First-principles data

We ran MACE-MPA-0 (machine-learned potential) on a Ga_Co center in rhombohedral Co3 Pt1 Si4 (space group R3, #146) (1-in-12 replacement) and found that its ΔE_sub is 2.7 eV.